DFT results

We ran TASK on hydrogen interstitial close to the amorphous HfO2/amorphous In2O3 interface (site in a-In2O3 at 0.9 Å from interface no. 1, bound to 1 O in the +1 state and to 2 In in the -1 state) (remark: one site in one model; one charge is only metastable; its depth differs with its charge; the same calculation in HSE06 missed its lab check) and found that its defect level (+1/-1) above E_V of a-In2O3 is 3.00 eV.